Calculated properties

pristine Si(001)(2×1), band of the antisymmetric Si-C stretch of C bonded to four Si (mixed with the rock of SiH3 bonded to C; one mode per cell) at the reacting site after the step SiH4(g) → SiH3* + H* (at the two atoms of one dimer (bare Si and bare C)), simulation cell of 2.4 nm² | rev-vdW-DF2 (remark: another conformer than in r2SCAN+rVV10; the product may have lower forms) | bond length averaged over the stretching bonds 1.951 Å
shorted metal-ferroelectric-metal structure of Pca2_1 Hf₀.₅Zr₀.₅O₂(111) with Ru(0001) as top and bottom electrodes, 6 cation planes thick, ordered alloy, hcp Ru strained to fit the film, abrupt single-domain model, polarization counted from cubic fluorite, with Zn in place of all the outermost cations and 1 O removed for each outermost cation at its top interface | RPBE on r2SCAN+rVV10 geometries (remark: not checked against measurements) | shift in the average of the top and bottom electron barriers on switching the polarization from down to up -0.21 eV | [E(P↑) − E(P↓)]/A -0.32 J m-2
a-In–Ga–Zn–O with cation ratio In:Ga:Zn = 2:1:2, O atom (bonded to 2 In, 1 Ga and 1 Zn; 2.49 Å from the defect) at an O vacancy with one H 3.5 Å away (charge -1; as H on metal; the missing O was bonded to 1 In, 1 Ga and 1 Zn; the metals nearest to the vacant site are Zn at 1.7 Å, In at 1.9 Å, In at 2.4 Å, Zn at 3.3 Å and In at 3.4 Å) | r2SCAN (remark: not checked against measurements; a learned potential made the glass; it may ionize in a larger cell; metals trap two of the electrons, and in HSE06 such forms are almost never as stable as charge +1; without the cell's charged background, about 0.2 eV higher per unit of positive charge; with the core hole its sign may differ) | initial-state oxygen 1s core-electron binding energy minus its mean value in the film without defects 0.80 eV | initial-state chemical shift of the O 1s XPS binding energy from the same atom's defect-free value 0.12 eV
a-InGaZnO₄ obtained at a quenching rate of 270 K ps⁻¹, O atom (bonded to 3 In and 1 Ga; 3.03 Å from the defect) at an O vacancy with one H 4.0 Å away (charge -1; as H on metal; the missing O was bonded to 2 In and 1 Ga; the metals nearest to the vacant site are Zn at 1.7 Å, In at 2.0 Å, In at 2.5 Å, Zn at 3.0 Å and Ga at 3.5 Å) | r2SCAN (remark: such values missed their lab check; a learned potential made the glass; it may ionize in a larger cell; metals trap two of the electrons, and in HSE06 such forms are almost never as stable as charge +1) | ¹⁷O quadrupolar coupling constant C_Q -2.44 MHz | quadrupole asymmetry parameter η 0.64
amorphous oxide of In and Zn in the atomic ratio 2:1, O atom (bonded to 3 In at 2.08 to 2.13 Å), non-defective cell, melt-quench realization 8 | HSE06 on r2SCAN geometries (remark: such values missed their lab check; a learned potential made the glass) | ¹⁷O quadrupolar coupling constant C_Q 3.80 MHz
rutile GeO₂, vacancy–hydrogen defect pair (V_O–Hᵢ), charge +1, atom: O with 3 Ge at 1.79 to 1.88 Å, 3.9 Å from the defect | HSE06 ΔSCF on r2SCAN geometries (remark: such values missed their lab check; the H fills the vacancy) | E_B(O 1s) − E_B(O 1s, perfect crystal) 0.80 eV
Zn2SnO4 (P4122) with Ti on 6.25% of the Zn sites (1.5×10²¹ cm⁻³), periodic array of neutral dopants, site beside 6 O, at the undoped r2SCAN lattice, site symmetry 2, no spin-orbit coupling | LAK on r2SCAN geometries (remark: not checked against measurements) | ratio of doped to pristine band group velocity at the Fermi level, with supercell folding corrected for 0.95 | retained spectral weight (unfolded band, Fermi surface) 95 % | site-projected band weight on Ti (Fermi surface) 3.4 % | site-projected band weight at the Fermi surface (replaced atom, before doping) 1.1 %
a 5-atom Fe cluster on bare RuO2(110) | PBEsol (remark: the slab's magnetism may be an artefact; the same calculation in r2SCAN+rVV10 missed its lab check; reactions weren't searched for, so a lower one may exist) | ΔE (surface-bond-breaking vs lowest-energy intact configuration) -0.20 eV
the first transition state in the aqueous cleavage of the Ga-O bond of Ga(OH)2(H2O)-OZn(OH)(H2O)2 (a cluster model of an oxide of In, Ga, Zn or Sn, such as IGZO or ITO) by HCl, 3 further explicit waters, etchant at 1 mol/L, its parts already together, a path on which the metal first binds the new group; at this point: Ga-Cl forms | B3LYP-D4/C-PCM | modulus of the imaginary frequency ω_i 38 cm-1
NbSi2 in P6222, Ga on Si's site | r2SCAN | Ga Bader charge -0.15 e | Ga site moment, m(Ga) 0 μB | relaxation volume 2.8 Å^3 | closest Ga-Si contact 2.58 Å | closest Ga-Nb contact 2.65 Å
cubic ordered ZnSe₀.₂₅S₀.₇₅ in P4̄3m, silicon on the sulfur site, atomically ordered alloy | DD-RSH-CAM | nearest-neighbour Si–Zn distance, charge state 0 2.45 Å | magnitude of the Si displacement from its lattice site for defect charge 0 0.00 Å | nearest-neighbour Si–Zn distance, charge state -1 2.36 Å | magnitude of the Si displacement from its lattice site for defect charge -1 0.02 Å | nearest-neighbour Si–Zn distance, charge state -2 2.30 Å | magnitude of the Si displacement from its lattice site for defect charge -2 0.02 Å
Ge–O bond cleavage in Ge(OH)₃-OGe(OH)₃ (a cluster model of GeO₂) by HF₂⁻ in aqueous solution, A-type (associative) path, +1 explicit H2O, 1 M etchant | ωB97M-V/C-PCM//B3LYP-D4 (remark: this method missed its lab check; in ωB97M-V/SMD it lies below a neighboring minimum, so is no barrier from that side; with so few waters the separated reactants lie too high, so the etchant seems too reactive) | relative free energy of the second transition structure (H transfer) at 25 °C, with the sum of the isolated reactants set to zero -2.5 kJ mol⁻¹
hexagonal CSi in P6₃mc, Fe dopant on the Si sublattice at the C core of the 90° Shockley partial on the basal plane, 4H polytype, Burgers vector 1/3⟨1-100⟩, line along ⟨11-20⟩, glide plane (0001), core structure: glide set, with the double-period reconstruction, one defect per 12.3 Å of line | HSE06 on r2SCAN geometries (remark: not checked against measurements) | Fermi level above the bulk VBM at which the defect in the bulk changes between charge states 0 and -1 0.88 eV | Fermi level above the bulk VBM at which the defect in the bulk changes between charge states -1 and -2 2.86 eV
cubic Mo in Im3̄m, freestanding NW (wire axis ∥ [110], D = 0.42 nm), 4 atoms per unit cell | PBEsol on rescaled r2SCAN geometries (remark: not checked against measurements) | energy per atom relative to the bulk crystal at 0 K 2.967 eV atom⁻¹ | surface excess energy based on nominal area at 0 K 3.26 J m-2
freestanding polar orthorhombic (Pmn2_1) HfO₂ (101) slab with 6 cation layers, a × b × c = 3.4 × 5.1 × 3.8 Å for indexing, each face covered with 1 H₂O per 26 Å² surface cell, faces identified by the polarization of the as-cut slab | PBEsol on r2SCAN+rVV10 geometries (remark: not checked against measurements) | total energy of the corresponding bulk phase relative to the bulk m-phase (P21/c) 115.1 meV per cation
a-In–Ga–Zn–O with cation ratio In:Ga:Zn = 1:2:1, O atom (bonded to 1 In, 1 Ga and 1 Zn; 2.41 Å from the defect) at an O vacancy with two H 2.2 and 4.7 Å away (charge +2; as one H on metal and a hydroxyl; the missing O was bonded to 2 In, 1 Ga and 1 Zn; the metals nearest to the vacant site are Zn at 2.0 Å, Ga at 2.1 Å, In at 2.5 Å, In at 2.9 Å and Ga at 3.2 Å) | HSE06 on r2SCAN geometries (remark: such values missed their lab check; a learned potential made the glass) | ¹⁷O quadrupolar coupling constant C_Q 5.75 MHz
adsorbed CH₃C(CH₂)N on Si-terminated CoSi₂(111) carrying 5.4 pre-adsorbed N per nm², A = 1.12 nm² | rev-vdW-DF2 (remark: the surface itself rearranges; the layer has a lower arrangement that the search missed; may include a further rebuilding of the surface; the layer is metastable) | smallest bond length between C of the adsorbate and Si of the surface 1.89 Å | smallest bond length between N of the adsorbate and Si of the surface 1.76 Å | smallest bond length between N of the adsorbate and Co of the surface 1.98 Å | maximum C-H bond length within the adsorbate 1.11 Å | max. C-C bond length (adsorbate) 1.50 Å | length of the C–N bond in the adsorbed state 1.29 Å
film of HfO₂ on SiO₂-covered Si(001), Hf atom (bonded to 6 O at 2.06 to 2.30 Å and 1 Hf at 3.82 Å; 2.0 Å from the defect's centre; 2.2 Å into the amorphous HfO2 from the SiO2/HfO2 interface nearest the channel's upper face) at an O vacancy (charge 0; 1.1 Å into the amorphous HfO2 from the SiO2/HfO2 interface nearest the channel's upper face) in a stack | HSE06 ΔSCF (remark: atoms' shifts narrowly missed their lab check; one small model of the interface; a final state kept from drawing electrons into an empty level; the frozen core made Hf's shifts 21% too large in test molecules) | hafnium 4f binding energy minus its average over the interior of the amorphous HfO₂ lacking the defect -0.73 eV
oxygen vacancy (V_O) in the vicinity of the β-Ga₂O₃(2̄01)/amorphous SiO₂ interface, at a depth of 1.3 Å in amorphous SiO₂ from interface 2, 2-fold coordinated by Si | HISS (remark: one site in one model; shallow levels aren't counted) | stable charge with the Fermi level at the VBM of β-Ga₂O₃ 2 e | stable charge state at E_F = CBM of β-Ga₂O₃ 0.00 e
pristine β-Si₃N₄(0001), band of the N-C stretch of CH2 bonded to C and N (mixed with the N-C stretch of CH3 bonded to N; the highest in wavenumber of 4 such; one mode per cell) at the reacting site after the step Hf(NEtMe)4 → Hf(NEtMe)3* + NEtMe*, simulation cell of 1.5 nm² | r2SCAN+rVV10 (remark: not checked against measurements; the product may have lower forms) | IR intensity per cell with the field normal to the surface 0.0 km/mol
wurtzite GaN alloyed with Lu at 33.3% of the cation sites, (0001) film under +3% biaxial strain, one quasirandom Ga₃₂Lu₁₆N₄₈ supercell, lowest of the unconstrained polarization-reversal paths found, 48 f.u. reversed | HSE06 on r2SCAN+rVV10 geometries | calculated E_g (at the transition state) 2.54 eV
amorphous Ga-Zn oxide (Ga:Zn = 2:1), O atom (bonded to 3 Ga; 3.99 Å from the defect) at interstitial H (charge -1; as H on metal; nearest metals Zn at 1.7 Å, Zn at 1.7 Å, Ga at 2.5 Å, Ga at 3.1 Å and Ga at 3.3 Å) | r2SCAN (remark: not checked against measurements; a learned potential made the glass; usually not the lowest form at this charge; includes a lasting rearrangement of the glass; without the cell's charged background, about 0.2 eV higher per unit of positive charge; with the core hole its sign may differ) | initial-state oxygen 1s core-electron binding energy minus its mean value in the film without defects -0.21 eV | initial-state chemical shift of the O 1s XPS binding energy from the same atom's defect-free value -0.07 eV
rhombohedral ordered PbZr₀.₅Ti₀.₅O₃ in R3m, rhodium on the lead site, lattice site of multiplicity 3 and Wyckoff letter a, bonded to 9 O, bond lengths averaging 2.77 Å | DD-RSH-CAM | nearest-neighbour Rh–O distance, charge state 0 2.05 Å | magnitude of the Rh displacement from its lattice site for defect charge 0 1.66 Å | nearest-neighbour Rh–O distance, charge state -1 2.07 Å | magnitude of the Rh displacement from its lattice site for defect charge -1 1.55 Å
antimony impurity at the CSL Σ7 (213̄0)[0001] symmetric tilt boundary in close-packed hexagonal ruthenium, 0.61 nm² per solute atom | PBEsol (remark: only its sign in r2SCAN was checked against measurements; the host has moments that may be an artifact) | free-surface minus interface segregation energy per solute atom (Rice-Wang, negative = embrittling), with the solute at its as-cleaved surface site -1.02 eV
TiN(111) capped by a complete NH layer occupying the next N layer's sites, reaction N-H* + SiH3(NiPr2) → N-SiH3* + HNiPr2 (first ligand exchange), surface supercell of 0.93 nm² | rev-vdW-DF2//r2SCAN+rVV10 (remark: r2SCAN+rVV10 missed its lab check on barriers) | forward reaction barrier from the adsorbed state 1.46 eV | E_TS − E(separated reactants) 1.00 eV | reverse barrier from the adsorbed products 2.15 eV | overall kinetic barrier for reaction and desorption (largest cumulative climb between any state and a later one) 1.46 eV
α-cristobalite SiO2(101) with 4.9 single silanols per nm², band of the C-C stretch of CH bonded to two C and Hf (the lower in wavenumber of 2 such; one mode per cell) at the reacting site before the step O-Hf(C5H5)(NMe2)(OH)* + H2O → O-Hf(C5H5)(OH)2* + HNMe2 (earlier: HfCp(NMe2)3 binds at O-H and loses NMe2 as HNMe2, then H2O replaces the grafted group's NMe2 with OH, releasing HNMe2), 1.6 nm² cell | r2SCAN+rVV10 (remark: such values missed their lab check in r2SCAN+rVV10) | harmonic vibrational wavenumber ν̃ 1147 cm-1 | ν̃_harm with H replaced by ²H 1088 cm-1
NH₃(ads) on Ir(111) at a preadsorbed hfac coverage of 1.9 nm⁻², 1.61 nm² cell, hfac: hexafluoroacetylacetonate | optB88-vdW//rev-vdW-DF2 (remark: the same calculation in rev-vdW-DF2 missed its lab check on clean surfaces; the clean surface's cell may differ in width) | weakening of adsorption relative to the clean surface (positive if weaker) -0.25 eV
wurtzite AlN in P63mc, Zr on Al's site, charge -1, 2 unpaired electrons, no free-carrier scattering, 1e20 defects/cm³, averaged over directions | PBEsol (partly with r2SCAN force constants) + T-matrix and Boltzmann transport (remark: the same calculation in r2SCAN missed its lab check on dopants that give free carriers; the defect's scattering is probably a little low; leaves out scattering by the defect's spin or reorientation; from a small supercell, whose images affect the defect strongly) | lattice contribution to the thermal conductivity at 200 K 143 W m⁻¹ K⁻¹ | lattice contribution to the thermal conductivity at 400 K 84.8 W m⁻¹ K⁻¹ | lattice contribution to the thermal conductivity at 600 K 62.8 W m⁻¹ K⁻¹
the aqueous cleavage of the B-O bond of B(OH)2-OSi(OH)3 (a cluster model of borosilicate glass) by H3PO4, 6 further explicit waters, etchant at 1 mol/L, associative path | ωB97M-V/C-PCM//B3LYP-D4 (remark: this method missed its lab check) | Gibbs free energy of the reactant complex relative to the separated reactants at 25 °C 8.1 kJ mol⁻¹ | relative Gibbs energy of TS1 (B-O bond forming and H transfer, 25 °C, separated reactants taken as zero) 35.8 kJ mol⁻¹ | ΔG_IM relative to the sum of the isolated reactants (adduct intermediate, T = 25 °C) 40.8 kJ mol⁻¹ | Gibbs energy of the B–O cleavage/H-transfer transition state TS2 at 25 °C relative to the reactants at infinite separation 56.7 kJ mol⁻¹ | ΔG of the product complex vs. separated reactants (25 °C) 55.7 kJ mol⁻¹
amorphous oxide of In and Zn in the atomic ratio 5:1, O atom (bonded to 5 In; to 4 In without the defect; 3.92 Å from the defect) at interstitial H (charge -1; as a hydroxyl; nearest metals In at 2.6 Å, In at 2.6 Å, In at 2.7 Å, Zn at 2.9 Å and In at 2.9 Å) | LAK on r2SCAN geometries (remark: such values missed their lab check; a learned potential made the glass; it may ionize in a larger cell; metals trap two of the electrons, and in HSE06 such forms are almost never as stable as charge +1; includes a lasting rearrangement of the glass) | ¹⁷O quadrupolar coupling constant C_Q 2.21 MHz
Ge(100)-p(2×2) (clean, buckled dimers), C atom (in C6H18N3Sn; bonded to 3 H and N; one of 6 alike) of the adsorbed product of the step Sn(NMe2)4 → Sn(NMe2)3* + NMe2*, θ = 0.78 nm⁻² | PBEsol ΔSCF on r2SCAN+rVV10 geometries (remark: its lab check passed, but had no case like this; the product may have lower forms) | C 1s binding energy (referenced to the vacuum level of the adsorbate-free surface, calibrated to one measured line) 290.69 eV
a-In–Ga–Zn–O with cation ratio In:Ga:Zn = 3:2:1, Ga atom (bonded to 4 O; 3.40 Å from the defect) at interstitial H (charge -1; as H on metal; nearest metals Ga at 1.6 Å, Zn at 1.8 Å, Ga at 2.9 Å, Ga at 3.2 Å and In at 3.4 Å) | HSE06 on r2SCAN geometries (remark: such values missed their lab check; a learned potential made the glass; usually not the lowest form at this charge) | ⁷¹Ga quadrupolar coupling constant C_Q 26.2 MHz